First-principles data

binary-encounter-Bethe (BEB) theory on G0W0 levels//ωB97X-D3(BJ) gives gaseous InOCl (name: chlorooxoindium) (remark: not checked against measurements) a 10 eV total electron ionisation (EI) cross-section of 0.0184 Å², a 12 eV total electron ionisation (EI) cross-section of 0.434 Å², a 15 eV total electron ionisation (EI) cross-section of 1.56 Å², a 20 eV total electron ionisation (EI) cross-section of 3.60 Å², a 30 eV total electron ionisation (EI) cross-section of 6.23 Å² and a 50 eV total electron ionisation (EI) cross-section of 8.70 Å².
r2SCAN-D4/SMD//B3LYP-D4 predicts that the aqueous reaction Si(NH<sub>2</sub>)<sub>2</sub>(OH)-NH<sub>2</sub> + H<sub>2</sub>PO<sub>4</sub>⁻ (Si–N scission, SiN_x cluster model) (3 added explicit waters, c(etchant) = 1 mol/L, along the associative path) (remark: this method missed its lab check; the change with temperature is unreliable; ωB97M-V's Si-N barriers are far below those from measured etch rates) has a common logarithm of the transition-state theory (TST) rate per bond per second in 1 molar etchant at 80 °C of 8.9 and a common logarithm of the transition-state theory (TST) rate per bond per second in 1 molar etchant at 160 °C of 7.9.
DD-r2SCAN gives the Sr<sub>Zr</sub> defect in monoclinic zirconium oxide (spin state with total moment 0 μB for defect charge 0 and 1 μB for defect charge -1, metastable form of the defect at charge 0) (remark: a lower electronic state was found; one charge is never the lowest (negative U); the host also self-traps holes; such barriers missed their lab check, and real ones can be far lower) a height of the crossing point above the initial-state minimum in the configuration coordinate diagram, hole capture at q = -1 of 0.19 eV.
PBEsol on rescaled r2SCAN geometries gives the Si-Cl complex (substitutional Si and off-center substitutional Cl on two Ru sites) in ruthenium metal in P6<sub>3</sub>/mmc, #194 (cell with 96 lattice sites, actual separation 3.21 Å, nominal site separation 2.71 Å, no bridging host atom, Cl 4-fold coordinated to Ru) (remark: the same calculation in r2SCAN missed its lab check on indium's pairs in Cu and Ag; may include binding to the vacancy beside Cl; the interaction reaches far, so further shells and periodic images may matter) a binding energy of the complex (positive if association is favoured) of 0.214 eV.